Calculated properties

Nb on the Si site in 4H-SiC (space group P6_3mc) (Wyckoff 2a site with 4 C neighbours, mean distance 1.88 Å, chemical potentials set to the elemental phases) was studied in HSE06 (remark: a hybrid suits this metal reservoir poorly; not checked against measurements), where its formation energy (EF = Eg/2) equals 2.73 eV, its favoured charge state with the Fermi energy at the middle of the band gap equals 1 e, its energy of formation for net charge +1 with the electron chemical potential at the VBM equals 1.16 eV, its energy of formation for net charge 0 with the electron chemical potential at the VBM equals 3.25 eV and its energy of formation for net charge -1 with the electron chemical potential at the VBM equals 6.03 eV.
Within rev-vdW-DF2 with HSE06 band edges, O on As's site in cubic BAs (space group F-43m) (with the pure elements as reservoirs) (remark: not checked against measurements) is found to have a formation energy (EF = Eg/2) of 0.62 eV and a favoured charge state with the Fermi energy at the middle of the band gap of 0.00 e.
Within HSE06, Ta on the Si site in ordered Ge0.25Si0.75 (space group P-4m2) (ordered alloy, host site 2g (neighbors: 2 × Si, 2 × Ge, ⟨d⟩ = 2.38 Å), μi = μi(pure element)) (remark: a hybrid suits this metal reservoir poorly; not checked against measurements) is found to have a formation energy (EF = Eg/2) of 3.46 eV, a favoured charge state with the Fermi energy at the middle of the band gap of 0.00 e, an energy of formation for net charge +1 with the electron chemical potential at the VBM of 3.10 eV, an energy of formation for net charge 0 with the electron chemical potential at the VBM of 3.46 eV and an energy of formation for net charge -1 with the electron chemical potential at the VBM of 4.17 eV.
Within rev-vdW-DF2 with HSE06 band edges, a substitutional Sc impurity in C (space group Fd-3m) (atoms exchanged with reservoirs of the pure elements) (remark: not converged with the cell's size; not checked against measurements) is found to have a formation energy (EF = Eg/2) of 11.21 eV and a favoured charge state with the Fermi energy at the middle of the band gap of -1 e.